HSE06 predicts that Sc on Mg's site next to Ti on Mg's site in MgO (Fm-3m) (charge 0, spin 3/2, about C2v symmetry, nucleus: Ti with 6 O at 2.17 to 2.23 Å, part of the defect and with the most spin) has a net spin on the atom (in its Voronoi cell) of 1.958 electrons, a net s spin on the atom (in its PAW sphere) of 0.014 electrons, a net p spin on the atom (in its PAW sphere) of 0.020 electrons and a net d spin on the atom (in its PAW sphere) of 1.790 electrons. r2SCAN predicts that an Ga3≡N• dangling bond near the SiO2/polar GaN interfaces (0.9 Å into the GaN from interface 2, the N face, (000-1), of GaN against SiO2, total charge 0, reaction: N-H → bare N + H on a nearby anion) (remark: one path at one site in one model; the products have a lower arrangement; only H's modes are counted, with one too many at the saddle; not checked against measurements) has a zero-point correction to the forward barrier (with hydrogen) of -0.113 eV, a zero-point correction to the forward barrier (with deuterium) of -0.080 eV, a zero-point correction to the reverse barrier (with hydrogen) of -0.089 eV, a zero-point correction to the reverse barrier (with deuterium) of -0.063 eV, a zero-point correction to the reaction energy (with hydrogen) of -0.025 eV and a zero-point correction to the reaction energy (with deuterium) of -0.018 eV. HSE06-D3(BJ)//r2SCAN+rVV10 gives the reaction Ge-H* + ZrCp(NMe2)3 → Ge-Zr(C5H5)(NMe2)2* + HNMe2 (ligand exchange on a hydrogen-ended surface) on Ge(100)-(2×1), with one H on each dimer atom (1.28 nm² cell) (remark: not checked against measurements; a lower path may exist) an activation barrier (from the adsorbed state) of 0.26 eV, a transition-state energy (relative to the separated reactants) of -0.57 eV, a reverse barrier (from the adsorbed products) of 0.81 eV and an overall barrier (largest rise from any state to a later one, desorption included) of 0.44 eV. r2SCAN+rVV10 predicts that the band of the Si-O stretch of OH bonded to Si (2 modes per cell) at the reacting site after the step Hf-O-H* + InMe3 → Hf-O-InMe2* + CH4 (earlier: HfCl4 binds at O-H and loses Cl as HCl, then H2O replaces the grafted group's Cl with OH, releasing HCl (three times)) on α-cristobalite SiO2(101) surface with 4.9 single silanol groups per nm² (1.6 nm² supercell) (remark: such values missed their lab check in r2SCAN+rVV10; the product may have lower forms) has a harmonic wavenumber of the band's lowest mode of 945 cm-1, a harmonic wavenumber of the band's highest mode of 966 cm-1, a harmonic wavenumber (as seen by a field normal to the surface) of 958 cm-1 and a harmonic wavenumber (as seen by a field parallel to the surface) of 951 cm-1. optB88-vdW//rev-vdW-DF2 gives the reaction N2* → 2 N* on Rh(100) (remark: the same calculation in rev-vdW-DF2 missed its lab check) an activation barrier from the adsorbed reactant of 1.35 eV and an energy of the transition state relative to the gas-phase reactant of 0.71 eV. PBEsol gives Ag on Si's site in 4H-SiC (P63mc) (4H polytype, hexagonal (h) Si site, charge -1, 2 unpaired electrons) (remark: rough, as its electronic state depends on the k-points; the force constants are rough; sensitive to a small gap between the defect's levels) an on-site force constant of Ag (softest direction) of 10.5 eV/Å², an on-site force constant of Ag (intermediate direction) of 11.5 eV/Å² and an on-site force constant of Ag (stiffest direction) of 13.4 eV/Å². DD-PBE0 predicts that O at an interstitial site in amorphous Ga-Zn oxide (Ga:Zn = 1:2 at. ratio) (where the defect of charge 0 is a peroxide species, first O coordinated to Ga at 1.86 Å and Zn at 2.09 Å, second to Zn at 1.91 and 2.12 Å) (remark: a learned potential made the glass; not checked against measurements, and a related check on crystals missed; a single hole may be bound too weakly; one site in one model; includes a lasting rearrangement of the glass; a lower form of another sort isn't counted) has an effective correlation energy U of -0.70 eV. harmonic transition-state theory on optB88-vdW//rev-vdW-DF2 predicts that the loss of one H atom from adsorbed HCN to the Pt(111) surface, leaving CN* and H* (remark: the same calculation in rev-vdW-DF2 missed its lab check on barriers) has a log10 of the forward rate constant in s⁻¹ (200 °C) of 3.3, a log10 of the forward rate constant in s⁻¹ (300 °C) of 5.1, a log10 of the forward rate constant in s⁻¹ (400 °C) of 6.4, a log10 of the backward rate constant in s⁻¹ (300 °C, per site at unit coverages) of 5.4 and a log10 of the reaction probability per collision from the gas (300 °C) of -2.5. r2SCAN gives an O atom (neighbours Ga at 1.83 Å (which has 4 O), Ga at 1.93 Å (4 O), Ga at 1.97 Å (4 O); 2.11 Å from the defect) at an O vacancy (charge +2; the missing O was bonded to 2 Ga and 1 Zn; nearest metals Ga at 1.8 Å, Zn at 2.5 Å, Ga at 2.6 Å, Ga at 2.7 Å and Ga at 3.4 Å) in amorphous ternary oxide containing gallium and zinc in a mole ratio of 1 to 1 (remark: such values missed their lab check; a learned potential made the glass; includes a lasting rearrangement of the glass) a quadrupole coupling C_Q of ¹⁷O of 5.70 MHz and a field-gradient asymmetry η of 0.20. LAK ΔSCF on r2SCAN geometries predicts that an O atom (of a hydroxyl; neighbours Zn at 2.01 Å (which has 4 O), Zn at 2.05 Å (4 O), In at 2.42 Å (5 O); H at 0.997 Å; 1.0 Å from the defect) at an O vacancy holding two H (charge +2; as one H on metal and a hydroxyl; the missing O was bonded to 2 In and 2 Zn; nearest metals In at 2.1 Å, In at 2.2 Å, Zn at 2.6 Å, Zn at 3.1 Å and Zn at 3.2 Å) in a-In–Ga–Zn–O with cation ratio In:Ga:Zn = 2:1:3 (remark: a learned potential made the glass; without the cell's charged background, about 0.2 eV higher per unit of positive charge) has a core-level O 1s binding-energy shift (relative to its element's mean in the defect-free film) of 1.81 eV. r2SCAN-D4/SMD//B3LYP-D4 gives the aqueous oxidation of the Si-As bond of SiF3-AsH2 (a cluster model of arsenic-doped silicon) by HO2⁻ (3 additional explicit waters, etchant concentration 1 mol L⁻¹, via a stepwise oxidation mechanism, not the lowest route located) (remark: this method missed its lab check; rough, as a constrained structure stands in for a saddle) a Gibbs energy barrier at 25 °C (largest rise from the reactants or any minimum reached first) of 45.3 kJ/mol. r2SCAN+rVV10//rev-vdW-DF2 gives the cleavage of CH3CC* into CH2CC* and H* on Al/Cu-terminated η2-CuAl(001) (setting with b shortest and a longest) (remark: the same calculation in rev-vdW-DF2 missed its lab check) an activation barrier from the adsorbed reactant of 1.36 eV. transition-state theory with Eckart tunneling on PBE0-D3(BJ)//ωB97X-D3(BJ) gives the gas-phase protolysis Ru(Me-amd)2(CO)2 + HCOOH → Ru(Me-amd)(HCOO)(CO)2 + HMe-amd (HMe-amd: N,N'-dimethylacetamidine, Me-amd: N,N'-dimethylacetamidinate) (remark: the same calculation in ωB97M-V missed its lab check on rates) a log10 of the rate constant in cm³ molecule⁻¹ s⁻¹ (100 °C, high-pressure limit) of -17.8, a log10 of the rate constant in cm³ molecule⁻¹ s⁻¹ (200 °C, high-pressure limit) of -17.2, a log10 of the rate constant in cm³ molecule⁻¹ s⁻¹ (300 °C, high-pressure limit) of -16.9 and a log10 of the rate constant in cm³ molecule⁻¹ s⁻¹ (400 °C, high-pressure limit) of -16.6. BEEF-vdW on rev-vdW-DF2 geometries gives an ordered monolayer of the thiol C11H25NS (R-SH → RS* + ½ H2, R = 11-aminoundecyl) on bare Cu(100) surface (remark: not checked against measurements; without the metal adatoms that real thiolates bind; a small difference, which magnifies errors) a reaction energy per added molecule (on going from 3.94 to 4.51 per nm², negative if favourable) of -2.5 eV and a reaction energy per added molecule (on going from 4.51 to 5.26 per nm², negative if favourable) of -0.6 eV. r2SCAN+rVV10 predicts that the reaction Sn-O + NH3 → Sn-NH2 + H-O of one molecule with one Sn-O bond in amorphous ZnSnO3 (at one 2.04 Å bond picked as typical, with the attacked Sn bonded to 6 O, and the leaving O to 2 Sn and 1 Zn at angles of 127° and 128° to the bond) (remark: a learned potential made the glass; a higher saddle may lie on the way) has a theoretical gap of the cell at Γ (at the transition state) of 1.35 eV. RPBE ΔSCF on r2SCAN+rVV10 geometries predicts that a Cl atom (bonded to 2 Ir of the surface) of reacted SiMe2Cl2 (split into C2H6ClSi (on Ir and O) and Cl (on Ir)) on Ir(111)-(2×2)-O (θ = 1/4, fcc sites) (coverage 0.98 × 10¹⁴ cm⁻²) (remark: not checked against measurements; other products may be lower) has a core-level Cl 2p3/2 binding-energy shift (relative to Cl bonded to Si in gaseous SiMe2Cl2, after adding the adsorbate-free surface's work function) of -2.03 eV. r2SCAN gives an In atom (with a share of the trapped electrons; neighbours O at 2.16, 2.18 and 2.19 Å; nearest metal In at 3.20 Å; 1.82 Å from the defect) at an O vacancy (charge 0; the missing O was bonded to 4 In; nearest metals In at 1.8 Å, In at 2.0 Å, In at 2.4 Å, In at 2.7 Å and In at 3.9 Å) in a-In–Ga–Zn–O with cation ratio In:Ga:Zn = 10:1:1 (remark: such values missed their lab check, which had only other elements; a learned potential made the glass) a quadrupole coupling C_Q of ¹¹⁵In of -308 MHz and a field-gradient asymmetry η of 0.50. PBEsol at r2SCAN's lattice predicts that a F vacancy paired with a substitutional O impurity at the F site in cubic CaF2 (Fm-3m, #225) (charge -1, C2v symmetry, local vibrational mode: the 3rd highest of 3) (remark: may lie within the host's longitudinal optical band) has a harmonic wavenumber of 444 cm-1. r2SCAN ΔSCF on r2SCAN+rVV10 geometries predicts that a Sn atom (in C6H18N3Sn; bonded to 3 N, and to Ge of the surface) of reacted Sn(NMe2)4 (split into C6H18N3Sn (on Ge and Si) and C2H6N (on Si)) on bare Si0.5Ge0.5(100) in the p(2×2) buckled-dimer reconstruction (coverage 0.82 × 10¹⁴ cm⁻²) (remark: its lab check passed, but had no case like this; one random arrangement of the alloy; its calibration, in a metal, may not carry over; other products may be lower) has a core-level Sn 3d5/2 binding energy (from the vacuum level of the adsorbate-free surface, calibrated to one measured line) of 491.33 eV. RPBE-D3//r2SCAN+rVV10 gives HCOOH on C-type (bixbyite) In2O3(111) after fluorination to 3.4 bridging F per square nanometre (non-dissociative adsorption, θ = 0.56 nm⁻²) (remark: not checked against measurements; at best metastable, as a reacted form is lower in r2SCAN+rVV10; a bond of the surface opens) an adsorption energy (negative if bound) of -0.99 eV. r2SCAN molecular dynamics predicts that the recoil ejection of MoO from the surface of monolayer MoS2 with O substituting for S at 2.9 per nm² (single trajectory, E_recoil = 19.29 eV, MoO with its bridging ligands kicked collectively along the outward normal, 4 Mo–S + 1 Mo–O + 2 O–Mo bonds to the surface, Mo depth 1.66 Å below the top atom, cell area 1.40 nm², 0 K, leaving fragment = kicked atoms + ligands still attached − any lost) has a kinetic energy of the departing fragment along the normal (at 95.3 fs) of 2.94 eV, a kinetic energy of the departing fragment along the normal (at 118.99 fs) of 2.99 eV, a kinetic energy of the departing fragment along the normal (at 144.76 fs) of 1.01 eV, a kinetic energy of the departing fragment along the normal (at 183.36 fs) of 0.94 eV and a kinetic energy of the departing fragment along the normal (at 220.67 fs) of 1.11 eV. rev-vdW-DF2 predicts that CH3CHCHC(ads) on the mixed Si–Ti termination of C54-TiSi2(131) (unit cell edges a < b < c) (remark: this method missed its lab check) has a formation energy (against CH4(g) and H2(g)) of 2.88 eV. r2SCAN gives 3C-SiC (F-43m) with Zn on 3.12% of the Si sites (1.5×10²¹ cm⁻³) (periodic array of neutral dopants, at the undoped r2SCAN lattice, no spin-orbit coupling) (remark: not checked against measurements; its carriers are neither clearly free nor bound; the valence band edge is ill-defined) a theoretical mean energy of the second-lowest minority-spin impurity band in the gap (above the valence band edge) of 0.48 eV, a theoretical bottom of the second-lowest minority-spin impurity band in the gap (above the valence band edge) of 0.37 eV, a theoretical top of the second-lowest minority-spin impurity band in the gap (above the valence band edge) of 0.60 eV, a filling of the second-lowest minority-spin impurity band in the gap of 4 %, a share on Zn of the second-lowest minority-spin impurity band in the gap of 16 % and a share on Zn's neighbors of the second-lowest minority-spin impurity band in the gap of 37 %. PBEsol gives perovskite BaZrO3 with 2 Ta for Zr and 1 Ba vacancy in 8 formula units (lowest arrangement found, stress-free, space group R-3m) (remark: not checked against measurements) a theoretical band gap of 3.0 eV.